## amorphous InGaZnO4 (cooled at 3 K/ps), In atom (neighbours O at 2.11, 2.12, 2.18 and 2.47 Å; H at 1.76 Å; nearest metal Zn at 3.30 Å; 1.76 Å from the defect) at an O vacancy holding two H (charge 0; as two H on metals; the missing O was bonded to 1 In, 1 Ga and 2 Zn; nearest metals Ga at 1.9 Å, Zn at 2.2 Å, In at 2.4 Å, Zn at 2.5 Å and Ga at 3.5 Å)
DFT-r2SCAN results
remark: such values missed their lab check, which had only other elements; a learned potential made the glass
¹¹⁵In quadrupolar coupling constant C_Q: 401 MHz
electric field gradient asymmetry parameter: 0.25